First-principles data

Within PBEsol on HSE06 geometries, Co incorporated on the La sublattice (CoLa) in hexagonal lanthana (P-3m1) (-1 charge state, S = 3/2, near-C3v symmetry) is found to have a summed spin population Σρ(Co) of 2.51 electrons, a summed spin population Σρ(La) of 0.04 electrons and a summed spin population Σρ(O) of 0.45 electrons.

vacant N site near the junction of Si3N4 with the (111) surface of Si (0.8 Å deep in the a-Si3N4 layer measured from interface 1, bonded to 3 Si) was studied in DFT-HSE06 (remark: one site in one model; one charge is only metastable; this method missed its lab check), where its thermodynamic transition level ε(+1/0) relative to the Si valence band maximum equals 1.35 eV, its (+1/0) charge transition level below the CBM of Si equals -0.23 eV, its Fermi level above the amorphous Si3N4 VBM at which charge states +1 and 0 have equal formation energy equals 2.84 eV, its energy from the +1/0 transition level up to the amorphous Si3N4 CBM equals 1.60 eV, its thermodynamic transition level ε(+1/-1) relative to the Si valence band maximum equals 1.17 eV and its (+1/-1) charge transition level below the CBM of Si equals -0.04 eV.

Within PBEsol on HSE06 geometries, the complex formed by C incorporated on the N sublattice and Ti incorporated on the Al sublattice (CN–TiAl) in aluminum nitride (charge +1, spin 1/2, about C3v symmetry, nucleus: N with 4 Al at 1.89 to 1.93 Å, 5.04 Å from the atom with the most spin) is found to have an a_iso(¹⁴N) of 0.14 MHz, an axial part b of the ¹⁴N hyperfine interaction (A∥ = a_iso + 2b) of 0.41 MHz, a ¹⁴N NQCC of 0.24 MHz and a site spin magnetisation (Voronoi-cell integration) of 0.007 electrons.

layered hexagonal (held flat) ZnO with Co on 16.7% of the cation sites (stress-free, one quasi-random Zn40Co8O48 cell) was studied in r²SCAN+rVV10 (remark: not checked against measurements; a structure has almost no gap, so the k-mesh may be too coarse), where its relative energy with respect to the wurtzite phase equals 110.7 meV per formula unit.

Within one-shot HSE06 on r²SCAN+rVV10 orbitals and geometries, a free-standing (110) film of 6 cation layers cut from rutile (P42/mnm) TiO2 (2×1 cell, bare, doped with 1 Ta for Ti and 1 N for O per 38 Å² cell, dopants in the outermost cation layer) (remark: not checked against measurements; one-shot gaps come out too wide in this compound; the k-mesh can miss a band edge) is found to have a depth of the conduction band minimum below the vacuum level of the face near the dopants of 4.08 eV, an E_EA at the face opposite the dopant side of 4.37 eV and a theoretical band gap E_g (counting any surface states) of 3.58 eV.

The band of the Ru-O stretch of O bonded to C and three Ru (2 modes per cell) at the reacting site after the step MeOH → OMe* + H* (MeOH dissociates at a bond to H) on Ru(0001), with a quarter layer of O in hcp hollows (2×2) (1.0 nm² supercell) was studied in rev-vdW-DF2 (remark: not checked against measurements; the product may have lower forms), where its absolute IR intensity A per cell (E-field perpendicular to the surface) equals 1.0 km/mol.

Within rev-vdW-DF2, the band of the symmetric N-C stretch of CH3 bonded to N (one mode per cell) at the reacting site after the step SiMe3(NMe2) → SiMe3* + NMe2* on uncovered GaAs(110) (1.4 nm² supercell) (remark: the product may have lower forms) is found to have an avg. bond length (stretching bonds) of 1.448 Å.

Within ωB97M-V//PBE0-D3(BJ), the gas-phase reaction SnH3Ph → SnH2 + C6H6 (remark: not checked against measurements) is found to have a Δ_rG (298 K, 1 bar) of 16 kJ/mol, a Δ_rG (500 K, 1 bar) of -11 kJ/mol and a Δ_rG (700 K, 1 bar) of -37 kJ/mol.

Os diffusion via vacancies in cubic rhodium metal (Fm-3m) (substitutional on the Rh site, paired with V_Rh) was studied in RPBE on r²SCAN geometries, where its magnetic moment of Os at the transition state equals 0.41 Bohr magnetons.

C on O's site in rutile SnO2 (P42/mnm) (net spin 0 μB at charge 0 and 1 μB at charge -1) was studied in DFT-HSE06 (remark: one charge is never the lowest (negative U); a lower electronic state was found; such barriers missed their lab check, and real ones can be far lower), where its classical electron capture barrier at charge 0 from the configuration coordinate diagram equals 0.00 eV, its nonradiative electron capture barrier in the Marcus approximation, charge state 0 before capture equals 0.00 eV, its classical hole capture barrier at charge -1 from the configuration coordinate diagram equals 0.56 eV and its non-radiative hole-capture barrier by Marcus theory, starting from charge state -1 equals 0.50 eV.

Within HSE06 on r²SCAN+rVV10 geometries, polar orthorhombic (Pca21) ZrO2 ((101) film at +2% biaxial strain, uniform polarization reversal with the polar and spacer layers swapping roles) (remark: not checked against measurements) is found to have a ferroelectric switching energy barrier of 24.0 meV per formula unit.

Within r²SCAN+rVV10, the band of the antisymmetric C-H stretch of CH3 bonded to Si (6 modes per cell) at the reacting site before the step SiMe3* → SiMe2* + Me* (earlier: SiMe3(NMe2) dissociates at its bond to NMe2) on clean Ir(111) (1.0 nm² supercell) is found to have an avg. bond length (stretching bonds) of 1.096 Å and an axial component of the bond's Cartesian interatomic force constant of 29.6 eV/Å².

Within DFT-HSE06, interstitial O in the GeO2/Ge(001) interface region (5.2 Å into the amorphous GeO2 from interface 1, bonded to 1 Ge + 1 O at charge 0, bonded to 2 Ge at charge -2, Fermi level at the VBM of Ge, against O2 molecules) (remark: one site in one model; not checked against measurements) is found to have a defect formation energy in charge state 0 of 0.95 eV.

Os migration by the interstitial mechanism in NbN (P-6m2) was studied in RPBE on r²SCAN geometries (remark: not checked against measurements), where its E_m in the (001) plane equals 1.23 eV, its migration energy for three-dimensional diffusion equals 2.37 eV and its solution energy at the highest saddle point, relative to bulk Os equals 12.50 eV.

Within transition-state theory on RPBE//r²SCAN+rVV10, the ligand transfer F* + GaCl3 → Cl* + GaFCl2, which hands Cl to a top Al atom (originally bonded to 3 O and 3 F) on fluorinated α-Al2O3(0001) with 15.3 F/nm² (surface unit cell of 1.37 nm²) (remark: r2SCAN+rVV10 missed its lab check on barriers; a surface atom is also pulled from its site) is found to have a lg(r/s⁻¹) per free surface site at 150 °C, starting from the gas at a pressure of 1 Torr of -27.6, a lg(r/s⁻¹) per free surface site at 250 °C, starting from the gas at a pressure of 1 Torr of -22.0 and a lg(r/s⁻¹) per free surface site at 350 °C, starting from the gas at a pressure of 1 Torr of -18.2.

Within DFT (LDA), anatase TiO2 co-doped with 1 La and 1 P on Ti sites per 16 formula units (lowest-energy config. found, stress σ = 0, s.g. P1, ideal anatase axes a ≤ b) (remark: not checked against measurements; the cell is polar, so this may be a frozen ferroelectric's response; includes local shifts around the defects) is found to have an ionic polarization calculated from formal charges of 7.0 μC/cm2.